Calculated properties

## tetragonal AuY4Zn in P4/mmm, no. 123, (001) in-plane biaxial strain of +2.4%
AM05 results
density of states within about 0.2 eV of the Fermi level: 1.448 states/eV per atom

## monoclinic CrInTe4 in P2/m, no. 10, ε_[010] = -1.5%, uniaxial
M06-SX results
theoretical band gap: 0.0 eV